At the r2SCAN meta-GGA level, Ag1 Cu1 Ga4 Ni6 in I4/mmm shows a B0 of 170 GPa.
At the mBEEF level, C₆H₂₂Cl₄N₂Sn in P-1 shows a calculated direct gap Eg,dir of 5.068 eV.
According to DFT (PBEsol), Cs2 La2 Se3 Te1 in P3m1 (+3% (11-20) biaxial strain) has a mean atomic volume of 37.8 Å³ per atom.
According to r2SCAN meta-GGA, InAsO4 in C2221 (remark: doubtful: two programs disagree under PBEsol) has a b-axis lattice constant of 7.400 Å.
At the GFN1-xTB (tight binding) level, Al2 Ga2 N1 P3 in Cm (+2% (100) biaxial strain) shows an E_strained − E_unstrained of 7.533 meV per atom and a mean biaxial stress (tension positive) of 2.994 GPa.
According to HSE06 hybrid DFT, Co1 Cu3 Pt2 in Pmmm has an electronic DOS in a window of about ±0.2 eV centered on the Fermi energy of 0.253 states/eV per atom, a spin polarization near the Fermi level of -13.50 %, a Hill shear modulus of 63.13 GPa, a Young's modulus E in the Hill approximation of 168.1 GPa, a largest atomic spin magnetic moment of 2.469 μB and a Poisson's ratio (Voigt–Reuss–Hill average) of 0.331.
According to SCAN+rVV10, Lu2SbTe in Fd-3m (remark: doubtful: it includes the strain energy of another functional's geometry) has a ΔEf of -1.17 eV atom⁻¹.
According to TASK, B1 Cd1 Li1 N2 in I-4m2 has a calculated band gap of 2.88 eV.